Within PBEsol, RaSrO2 (space group R-3m) is found to have an average volume per atom of 19.7 Å³ per atom.

Within PBEsol, Al₃P₂As (space group Pmm2, no. 25) is found to have an electron effective mass of 0.30 m_e.

Zr₆CB₅ (space group P4/mmm, no. 123) was studied in PBEsol, where its average volume per atom equals 14.1 Å³ per atom.

AlIn₄PN₄ (space group Imm2, no. 44) was studied in PBEsol, where its average volume per atom equals 16.1 Å³ per atom.

Within r2SCAN, InAl4PSb4 (space group I-4) is found to have a hole effective mass (harmonic mean over directions) of 0.238 m_e.

Within r2SCAN, Ru₄NbSc (space group F-43m, no. 216) is found to have a near-Fermi-level density of states (DOS, window half-width ≈ 0.2 eV) of 1.079 states/eV per atom.

Within optB88-vdW, Al₅RhRu₄ (space group P4/mmm, no. 123) is found to have an average volume per atom of 13.5 Å³ per atom.

Within PET-MAD-S 1.6 (machine-learned potential), ZnCd₃S₂Te₂ (space group P3m1, no. 156) (at 6 GPa) is found to have an average volume per atom of 25.8 Å³ per atom.

Within r2SCAN, cubic SrTiO3 (space group Pm-3m) (+2.25% shear strain between [110] and [001]) is found to have a lowest optical-branch frequency at the BZ center (negative for an imaginary mode) of -103.5 cm-1, a relative permittivity ε_r (electronic contribution, averaged over directions) of 5.642 and a mean long-wavelength refractive index of 2.375. When unstrained SrTiO3 (Pm-3m) is measured, the electronic permittivity is 6.2 (from n squared). When unstrained SrTiO3 (cubic, Pm-3m) is measured, the refractive index is 2.409 (at 589 nm, synthetic).

Within PBEsol, Zn₄Ca₃BaGe₄ (space group C2/m, no. 12) is found to have an average volume per atom of 22.4 Å³ per atom.

Within SevenNet-l3i5 (machine-learned potential), HfSnK₂Te₄ (space group P2/m, no. 10) is found to have a formation energy of -0.82 eV atom⁻¹.

V₂W (space group I4₁/amd, no. 141) was studied in PBEsol, where its average volume per atom equals 13.8 Å³ per atom.

In₃Rh₂ (space group P-3m1, no. 164) (at 4 GPa) was studied in r2SCAN, where its volume change equals -2.844 %.

Within HSE06, ZrSrO₂Se (space group P4mm, no. 99) is found to have a theoretical E_g^dir of 3.965 eV.

Within SOGGA, VW2C2N (space group Amm2) is found to have a theoretical energy band gap of 0.00 eV.

AgNi₄Nd (space group F-43m, no. 216) was studied in PBEsol (remark: doubtful), where its near-Fermi-level density of states (DOS, window half-width ≈ 0.2 eV) equals 1.810 states/eV per atom and its spin polarization around the Fermi energy equals 69.55 %.